Computed values

interstitial H near the interface of Al2O3 on As-terminated In0.5Ga0.5As(001) (9.2 Å into the In0.5Ga0.5As from interface 1, the upper As-terminated (001) face of In0.5Ga0.5As against Al2O3, bonded to 1 As + 1 In at charge +1, bonded to 1 Ga at charge -1) was studied in r2SCAN (remark: one site in one model; shallow levels aren't counted), where its stable charge state for EF from EV to EC in In0.5Ga0.5As equals 1 e.